| Formula | Space group | Theory | Result |
|---|---|---|---|
| Ni2Sc2O5 | P-3 | r²SCAN+U | calculated E_g 3.82 eV |
| tetragonal Fe4La2Rh2Si6Y | I4/mmm | r2SCAN | energy relative to the most stable decomposition products 32 meV atom⁻¹; DOS at E_F 0.39 per eV per atom |